DFT-HSE06 run on Ca6TeSe5 (C2/m) finished: calculated least direct gap = 3.38 eV, calculated band gap with spin-orbit coupling = 2.58 eV, calculated least direct gap with spin-orbit coupling = 3.24 eV